| crystal | space group | system | theory | ħω_min of the three Ar normal modes (frozen host) [meV] | Ar LVM energy (middle of 3 modes, fixed host) [meV] | vibrational quantum hν of Ar in a rigid host (stiffest of three modes) [meV] |
|---|---|---|---|---|---|---|
| zirconium nitride ZrN | Fm-3m, #225 | diffusion of interstitial Ar, at rest Ar takes a site of N and pushes that atom out, at the highest saddle for diffusion in three dimensions, Ar next to 4 N and 6 Zr, host N displaced off the lattice sites | r²SCAN | 33 | 34 | 38 |